Simulation summary

At the PBEsol level, the (11-20) surface plane of SrZrPI (R3m, #160) (6.1 Å film) shows a work function of 2.59 eV.
According to LDA, the (100) surface plane of V-phase Sc2AlSi2 (13.1 Å film) has a density of electronic states g(E) within roughly 0.2 eV on either side of the Fermi level of 0.483 states/eV per atom.
At the r²SCAN level, C_O in magnesium orthogermanate (Fd-3m, #227) (1 in 32) (remark: doubtful: two programs disagree under PBEsol) shows a maximum site-projected spin moment of 1.095 Bohr magnetons.
According to r²SCAN+D3(BJ), a two-dimensional (2D) nanosheet of PbMn2I6 (C2/m, #12) (1 layer) has a magnetization M of 1.11 μB/atom.
According to WC, a (010) film of TaRu (about 10 Å thick, with Cu for the outermost Ru) has a calculated bandgap energy of 0.00 eV.
According to r²SCAN, Zr_Ti (next to 8 Mn) in Ti4Mn3Fe (P4/mmm, #123) (1 in 16) (remark: doubtful) has a substitution energy E_sub of 0.76 eV.
At the PBEsol level, TiTaAlN (P-6m2) shows an elastic tensor component C33 of 341.1 GPa, an elastic tensor component C44 of 142.8 GPa, a Voigt-Reuss-Hill Poisson ratio ν_VRH of 0.245, a longitudinal sound speed in the polycrystalline material of 6.424 km s⁻¹, a polycrystalline shear wave velocity of 3.735 km s⁻¹ and a Θ_D (elastic) of 521.1 K.
At the HSEsol level, Ga_Sn in Ta2V3Sn (P63/mmc, #194) (16.7% Ga) shows a density of electronic states g(E) within roughly 0.4 eV on either side of the Fermi level of 0.833 states/eV per atom.
At the HSE06 level, neutral N_i in VCr2AlB4 (Pmmm, #47) (32-atom cell) shows a density of electronic states g(E) within roughly 0.4 eV on either side of the Fermi level of 0.236 states/eV per atom.
At the PBEsol level, the (100) surface plane of MgLaAgSi2 (I-4m2, #119) (8.5 Å film) shows a work function of 3.77 eV.
At the HSE06 level, neutral V_Ca (next to 9 Ca and 3 Mg) in Ca5Mg (P-62m, #189) (36-atom cell, Mg-rich) (remark: doubtful: it includes the strain energy of another functional's geometry) shows an energy of formation of 0.87 eV.
According to HSE06, neutral Ga_i in MgGa3 (Pm-3m, #221) (32-atom cell, Ga-rich) (remark: doubtful: it includes the strain energy of another functional's geometry) has an energy of formation of 1.03 eV.
At the PBEsol level, the (010) surface plane of gadolinium monosilicide (Pnma, #62) (5.8 Å film) shows a density of electronic states g(E) within roughly 0.2 eV on either side of the Fermi level of 1.053 states/eV per atom, a spin polarization near the Fermi level of -13.00 % and a maximum site-projected spin moment of 7.189 Bohr magnetons.
According to r²SCAN, Zn5Cd3S2Se4Te2 (Cm) has a heat of formation of -0.72 eV per atom.
According to HSE06, a thin film exposing the (101) face of La2PdGa10 (about 13 Å thick (on the ordered crystal's own axes), with Al for the outermost Ga) has a calculated bandgap energy of 0.00 eV.
At the r²SCAN level, the (110) surface of TiNbMo2 (Fm-3m) (8.9 Å film) shows a mean nearest-neighbour distance of 2.682 angstrom, a slab thickness d between the centres of the outermost atoms of 6.641 angstrom and a minimum interatomic distance of 2.646 angstrom.
According to PET-OMat-S (machine-learned potential), LaZnAsN (R3m, #160) has a bulk elastic modulus of 66 GPa.
At the EV93 level, the (010) surface plane of AgCdInS3 (Cm, #8) (4.1 Å film) shows an electron affinity χ of 3.43 eV.
According to r²SCAN+D3(BJ)-ATM, the (100) surface plane of CaZn2Si2 (I4/mmm, #139) (4.2 Å film) has a surface energy of 1.14 J/m^2.
At the PBEsol level, Hf5TiPdSb (Pmm2, #25) shows a bulk elastic modulus of 128 GPa.
According to HSE06, Zn_Sc in thortveitite-type scandium disilicate (1 in 6) has a calculated largest spacing between adjacent energy levels near the Fermi level of 5.886 eV, a calculated energy of the lowest unoccupied state relative to the highest occupied state of 0.243 eV, a net spin magnetization integrated over the cell of 1 Bohr magnetons and a maximum site-projected spin moment of 0.268 Bohr magnetons.
At the HSE12s level, Lu_V in B2 VRu (1 in 16) (remark: doubtful) shows a density of electronic states g(E) within roughly 0.4 eV on either side of the Fermi level of 0.809 states/eV per atom.
According to PBEsol, the (010) surface plane of Ca2MnBiO6 (C2/m, #12) (11.1 Å film) (remark: not the ground state; doubtful) has a surface energy of 0.64 J/m^2.
According to HSE06, the (11-20) surface of SrMg2Rh (R3m) (11.5 Å film) has a density of electronic states g(E) within roughly 0.2 eV on either side of the Fermi level of 0.412 states/eV per atom.